Simulation summary

DFT (r2SCAN) run on C on a Si site at the Σ5 (310)[001] symmetric tilt grain boundary of CaF2-type NiSi2, substituting for Si 0.2 Å from the boundary plane, one solute atom per 0.92 nm² (remark: not checked against measurements; the solute relaxes over 1 Å off that site) finished: solute segregation energy, referenced to a substitutional site in bulk NiSi2 (negative values favour segregation) = -1.05 eV
DFT (r2SCAN) run on Si substituting for Ni at the coincidence interface of Si-terminated NiSi2(111) with Ti-terminated TiN(111), one antisite atom per 0.88 nm², matched at 7:12 surface cells, rotated by 10.9°, TiN strained by -2.8% and -2.8% (remark: not checked against measurements; an idealized interface, with no sites tried inside the TiN) finished: energy change on moving the solute from a substitutional site in bulk NiSi2 to the most stable segregation site = -0.94 eV
DFT (r2SCAN) run on Ni-for-Si substitution at the NiSi2(111)/3C-SiC(111) coincidence-lattice interface with Si/Si terminations, substituting on the most open Si site, one antisite atom per 1.13 nm², matched at 9:13 surface cells, rotated by 13.9°, SiC strained by 2.9% and 2.9% (remark: not checked against measurements; an idealized interface, with no sites tried inside the SiC) finished: solute segregation energy, referenced to a substitutional site in bulk NiSi2 (negative values favour segregation) = 1.96 eV
DFT (PBEsol) run on Ni on an interfacial Si site (coincidence interface, Si-terminated NiSi2(111) / Ta-terminated WC-type TaN(0001)), one antisite atom per 0.88 nm², matched at 7:12 surface cells, rotated by 10.9°, TaN strained by -1% and -1% (remark: not checked against measurements; an idealized interface, with no sites tried inside the TaN) finished: energy change on moving the solute from a substitutional site in bulk NiSi2 to the most stable segregation site = 0.14 eV
DFT (r2SCAN) run on S substituting for Si at the metastable form of the coincidence interface of Si-terminated NiSi2(111) with O-terminated α-quartz SiO2(0001), substituting for Si 0.8 Å from the interface plane, one solute atom per 0.88 nm², matched at 7:4 surface cells, rotated by 19.1°, SiO2 strained by 2.4% and 2.4% (remark: not checked against measurements; an idealized interface, with no sites tried inside the SiO2; the partner has distorted; the clean interface may be only metastable; the two sides sheared, so it depends on the coverage; the solute relaxes over 1 Å off that site) finished: solute segregation energy, referenced to a substitutional site in bulk NiSi2 (negative values favour segregation) = -1.13 eV